First-principles data

* amorphous Al2O3 surface with an OH density of 7.2 nm⁻², phenylphosphonic acid adsorbed, 1.11 nm² cell: optB88-vdW//r2SCAN+rVV10 (remark: not checked against measurements; includes a surface proton's move; one patch of a glass that a learned potential made; the slab has a lower form) E_ads of the molecule (negative = bound) -2.46 eV
* Cl atom transfer from adsorbed SiCl2I2 to the Si-terminated (112) surface of tetragonal WSi2, leaving SiClI2*: optB88-vdW//rev-vdW-DF2 (remark: the same calculation in rev-vdW-DF2 missed its lab check; an adsorbate has partly split; further bonds break past the saddle) barrier height from the adsorbed reactant to the transition state 0.82 eV
* a-InGaZnO (In:Ga:Zn = 3:2:1), O atom (bonded to 1 In, 1 Ga and 1 Zn; 3.28 Å from the defect) at an O vacancy holding two H (charge 0; as two H on metals; the missing O was bonded to 2 In and 1 Zn; nearest metals In at 2.0 Å, Zn at 2.3 Å, In at 2.4 Å, Ga at 2.8 Å and Ga at 3.4 Å): r2SCAN meta-GGA (remark: such values missed their lab check; a learned potential made the glass) C_Q(¹⁷O) -5.21 MHz, quadrupolar asymmetry parameter η_Q 0.79
* gas-phase dissociative electron attachment e⁻ + AlMe(OAc) → AlMe + OAc⁻: PBE0-D3(BJ)//ωB97X-D3(BJ) (remark: not checked against measurements) 0 K thermochemical limit for the reaction 1.13 eV
* SrTiO3 (perovskite, 4 f.u. cell, 1 La in place of Sr, 1 N in place of O), lowest arrangement found, stress-free, space group P1, pseudocubic axes a ≤ b ≤ c: DFT-LDA (remark: not checked against measurements) a-axis length 3.835 Å, unit cell parameter b 3.838 Å, c-axis lattice constant 3.917 Å, V/f.u. 57.65 Å³, ⟨B–X–B⟩ angle (B = octahedral cation, X = bridging anion) 166.4 degrees, maximum deviation of the cell angles from 90° 0.1 degrees
* polar orthorhombic (Pca21) HfO2 with Sr on 3.12% of the cation sites and compensating vacancies on 1.56% of the O sites, stress-free, one quasi-random Hf31SrO63 cell, uniform polarization reversal with oxygen crossing the cation planes, through Pbcm: r2SCAN meta-GGA (remark: the same calculation in r2SCAN+rVV10 missed its lab check; real films switch at far lower fields) intrinsic coercive field for forward switching, from the steepest slope of the energy path 19.3 MV/cm, homogeneous-switching coercive field from the path's steepest slope, backward 18.7 MV/cm
* quartz (silicon dioxide) (space group P3221, no. 154), Pb on the Si site (PbSi), charge +1, spin 1/2, about C1 symmetry, nucleus: Si with 4 O at 1.58 to 1.70 Å, 1.7 Å from the atom with the most spin: HSE06 hybrid DFT (remark: HSE06, which gave the structure, may spread the hole too far; the isotropic part lacks core polarization) ²⁹Si HFC A_xx (principal value of smallest magnitude) 30.1 MHz, ²⁹Si hyperfine parameter A_2 (principal values ordered by magnitude) 31.3 MHz, ²⁹Si HF tensor principal value A_ii (largest in magnitude) 32.8 MHz
* InGaZnO4 with an amorphous structure, O atom (bonded to 1 In, 1 Ga and 1 Zn; 2.84 Å from the defect) at an O vacancy (charge 0; the missing O was bonded to 1 In, 2 Ga and 1 Zn; nearest metals Ga at 1.5 Å, Ga at 1.7 Å, Zn at 2.2 Å, In at 2.4 Å and Ga at 3.5 Å): r2SCAN meta-GGA (remark: not checked against measurements; a learned potential made the glass; with the core hole its sign may differ) initial-state O 1s core-level binding energy shift relative to the O average in the defect-free film -0.23 eV, O 1s binding energy shift without final-state effects, relative to the same atom in the absence of the defect -0.09 eV
* conversion of CH3C(O)OOH and Si(OH)3(AsH2) to CH3COOH and Si(OH)3(OAsH2) in an aqueous medium, undissociated molecules at 1 mol/L in pure water, no explicit solvent: LC-ωPBE-D3(BJ)/SMD//B3LYP-D4 (remark: checked against only a few measurements) reaction Gibbs energy Δ_rG at 25 °C -394.2 kJ mol⁻¹
* amorphous In-Ga-Zn oxide (In:Ga:Zn = 10:1:1), O atom (bonded to 3 In; 2.86 Å from the defect) at an O vacancy holding one H (charge -1; as H on metal; the missing O was bonded to 3 In; nearest metals In at 2.1 Å, In at 2.2 Å, In at 2.4 Å, Ga at 2.9 Å and In at 3.5 Å): HSE06 on r2SCAN geometries (remark: such values missed their lab check; a learned potential made the glass; it may ionize in a larger cell; metals trap two of the electrons, and in HSE06 such forms are almost never as stable as charge +1; includes a lasting rearrangement of the glass) C_Q(¹⁷O) 6.25 MHz
* a Ga dangling bond (backed by two As and one O) near the interface of Al2O3 on cation-terminated In0.5Ga0.5As(001), 0.5 Å into the In0.5Ga0.5As from interface 2, the lower cation-terminated (001) face of In0.5Ga0.5As against Al2O3, total charge 0, reaction: among the atoms of Ga• + HF, a step that breaks In-As, In-F, Al-O and O-H and forms Ga-F, In-H and Al-F: HISS (remark: one path at one site in one model; the products have a lower arrangement; not checked against measurements) energy of the reaction-path end point relative to the neutral dangling bond and HF at infinite separation -0.03 eV
* Pca2_1 ZrO2:(Gd,Sc) with 6.25% Gd and 6.25% Sc on the cation sublattice and 3.12% charge-compensating V_O on the O sublattice, stress-free, one quasi-random Zr28Gd2Sc2O62 cell, uniform polarization reversal with the polar and spacer layers swapping roles: DFT (PBEsol) (remark: the same calculation in r2SCAN+rVV10 missed its lab check; a more distorted form of the stress-free polar phase is lower; real films switch at far lower fields) intrinsic coercive field for forward switching, from the steepest slope of the energy path 5.2 MV/cm, homogeneous-switching coercive field from the path's steepest slope, backward 3.1 MV/cm
* aqueous conversion of [Hf(C3H4O3)(OH)2(H2O)3] (pentagonal bipyramidal, singlet, ligand bound by 1 alcohol O and 1 carboxyl O) to [Hf(C3H5O3)(OH)3(H2O)] (octahedral, singlet, ligand bound by 1 alcohol OH and 1 carboxyl O, protonated at coordinated alcohol O), balanced by liquid water; ligand, in any protonation state: L-lactate: r2SCAN-D4/SMD//B3LYP-D4 with no outer waters (remark: not checked against measurements) standard Gibbs energy change (ΔG°, 25 °C) -13.9 kJ mol⁻¹
* Zn-Zr codoped zincblende GaN with 4.17% and 4.17% of the cations replaced, respectively, stress-free, one quasi-random Ga44Zn2Zr2N48 cell: r2SCAN+rVV10 cell volume per cation 23.01 Å³
* tetragonal (P42/nmc) Hf0.5Zr0.5O2 with Ga on 6.25% of the cation sites and compensating vacancies on 1.56% of the O sites, clamped to the polar phase's (111) plane at +2% biaxial strain, in its own lowest orientation, one quasi-random Hf15Zr15Ga2O63 cell: r2SCAN+rVV10 (remark: the tetragonal cell is distorted, and is tetragonal only on average) mass density 7.995 g cm⁻³, effective polar phonon frequency 219 1/cm
* bare Ru(0001), S atom (bonded to H and C, and to 2 Ru of the surface) of intact adsorbed EtSH, coverage 0.99 per nm²: PBEsol ΔSCF on r2SCAN+rVV10 geometries (remark: its lab check passed, but had no case like this; at best metastable, as a reacted form is lower) binding energy of the S 2p3/2 photoemission line (zero at the Fermi level, calibrated using one measured line) 164.03 eV